First-principles data

Crystal & System & Method & Remark & net Mo growth per cycle at 300 °C [atoms/nm²] & net Mo growth per cycle at 400 °C [atoms/nm²] \\
\hline
thermal ALD of Mo on Mo(110) from MoBr4, then Si2H6 & doses: 10 Pa for 2 s then 100 Pa for 10 s, with 5 s purges & a mean-field microkinetic model on optB88-vdW//rev-vdW-DF2 (worse than guessing on published processes) & this model missed its lab check; self-limited growth & 11 & 15 \\